PBEsol ΔSCF on r2SCAN+rVV10 geometries run on hydroxylated monoclinic ZrO2(001), with 7.5 bridging OH per nm², Zr atom (in C9H17N2Zr; bonded to 2 N and 5 C, and to 3 O of the surface) of the adsorbed product of the step O-H* + ZrCp(NMe2)3 → O-Zr(C5H5)(NMe2)2* + HNMe2, coverage 0.93 per nm² (remark: not checked against measurements; the product may have lower forms; less sure for a transition metal in a compound) finished: ΔEB(Zr 3d5/2) referenced to Zr bonded to 3 N and 5 C in gas-phase CpZr(NMe2)3 = 0.52 eV